DFT results

crystal	case	method	remark	pKa at 25 °C
aqueous acid–base equilibrium [B(C₂O₄)(OH)(H₂O)] ⇌ H⁺ + [B(C₂O₄)(OH)₂]⁻	ligand, in any protonation state: oxalate	r²SCAN-D4/SMD//B3LYP-D4 with no outer waters and a literature proton hydration energy	the same calculation in ωB97M-V/SMD missed its lab check; the method's mean absolute error on like measurements is 4.0 log units	-6.0